formula & symmetry & system & functional & remark & result \\
\hline
the gas-phase dissociation AlCl(OH) → AlCl + OH & - & - & ωB97M-V//ωB97X-D3(BJ) & not checked against measurements & bond dissociation energy at 0 K 3.21 eV \\
bare β-Si3N4(0001) slab & - & etch step HCl(g) → Cl (on 1 Si) + H (on 1 N) (HCl splitting its H-Cl bond, starting over Si and N), periodic slab with a lateral area of 1.50 nm² & r²SCAN+rVV10 & the surface is metastable, as it has a lower form & zero-point correction to the adsorption energy before reaction 0.08 eV; zero-point correction to the reaction energy (from the separated reactants to the product) 0.17 eV \\
adsorbate-free Ir (111) facet & - & Cl atom (in ClSi; bonded to Si) of reacted SiH3Cl (split into ClSi (on Ir) and 3 × H (on Ir)), surface concentration Γ = 0.98 nm⁻² & PBEsol ΔSCF on r²SCAN+rVV10 geometries & its lab check passed, but had no case like this; other products may be lower & core-level Cl 2p3/2 binding energy (from the Fermi level, calibrated to one measured line) 199.57 eV \\
Ga2Cl6 adsorbed on α-cristobalite SiO2(101) with 4.9 single silanols per nm² & - & coverage 0.61 per nm², intact & r²SCAN+rVV10 & partly dissociated, with a bond stretched by over 18% & deformation energy of the surface 0.59 eV; deformation energy of the adsorbate 1.19 eV; interaction energy of the deformed adsorbate and surface -2.92 eV; nonlocal dispersion term of the adsorption energy -0.44 eV \\
additional Bi atom in organosilicate glass (SiCOH) with a 25% fraction of CH2 bridging groups & - & averaged over the lowest-energy site in each cell & DFT (r2SCAN) & not checked against measurements; the glass is a bond-switching model; inside a band & transition level above valence band (+3/+2) -0.69 eV \\
dissociation of adsorbed BH2F into adsorbed BHF and H on Mo(321) & - & - & rev-vdW-DF2 & this method missed its lab check & activation barrier from the adsorbed reactant 0.07 eV; energy of the transition state relative to the gas-phase reactant -1.92 eV \\
m-HfO2 & - & Sc-on-Hf substitution, q = -1, without phonon-carrier scattering, orientational average & r²SCAN + T-matrix and Boltzmann transport & this method missed its lab check on dopants that give free carriers; the defect's scattering is probably a little low; the host's anharmonic force constants fit less well than usual & threshold defect concentration (lowering the lattice thermal conductivity at 300 K by 10%) 1.7e+20 cm⁻³ \\
monoclinic ordered Ga0.125Al0.875N & Cm, #8 & As-on-N substitution, ordered alloy structure, 2a position with a local environment of 3 Al and 1 Ga, site–neighbour distances averaging 1.91 Å & r²SCAN with HSE06 band edges + a polaron self-interaction correction & may be too deep; the host's gap may be too narrow & transition level above valence band (+1/0) 1.37 eV; transition level below conduction band (+1/0) 3.86 eV \\
gas-phase reaction Si(CH3)3(N(C(CH3)(NCH3))(CH3)) → Si(CH3)(N(C(CH3)(NCH3))(CH3)) + C2H6 & - & - & ωB97M-V//PBE0-D3(BJ) & not checked against measurements & reaction enthalpy at 298 K 164.1 kJ/mol \\
wurtzite AlN & P63mc & interstitial H next to interstitial N, charge 0, atom: N with 1 H at 1.03 Å, 1 N at 1.46 Å and 2 Al at 1.81 to 1.87 Å, part of the defect & HSE06 ΔSCF on r²SCAN geometries & such values missed their lab check & core-level N 1s binding-energy shift (relative to the perfect crystal) 1.68 eV \\
hydroxylated m-ZrO2(-111) slab carrying 4.5 bridging OH per nm² & - & reaction O-H* + SiMe2(NMe2)2 → O-SiMe2(NMe2)* + HNMe2 (SiMe2(NMe2)2 = bis(dimethylamino)dimethylsilane), lateral cell area: 1.33 nm² & ωB97M-V//r²SCAN+rVV10 & r2SCAN+rVV10 missed its lab check on barriers & transition-state energy (relative to the separated reactants) -0.59 eV \\
Ru(0001) (clean surface) & - & ordered monolayer of the thiol C11H24OS (R-SH → RS* + ½ H2, R = 11-hydroxyundecyl), packing density 5.29 molecules/nm², 1 per supercell & rev-vdW-DF2 & not checked against measurements & reaction energy per molecule (from the uncoated surface and the gas, negative if favourable) -3.04 eV; reaction energy per area (from the uncoated surface and the gas, negative if favourable) -16.1 eV/nm²; work function of the uncoated surface 5.35 eV \\